Calculated properties

Q: What does r2SCAN+rVV10 on rescaled rev-vdW-DF2 geometries give for a substitutional Mg atom in the top layer of Cu(111) (remark: the same calculation in rev-vdW-DF2 missed its lab check on pure metals)?
A: The E_sub (Mg replacing Cu, solid Mg and Cu as references) is -0.58 eV and the segregation energy relative to the equivalent site 4.1 Å below the surface (negative if this site is favored) is -0.67 eV.